{"formula": "alpha-Ti", "sg": "P6_3/mmc", "xc": "RPBE", "(ρλ)_ab [10⁻¹⁶ Ω m²]": 13.07, "ρλ figure of merit for c-axis transport [10⁻¹⁶ Ω m²]": 10.54}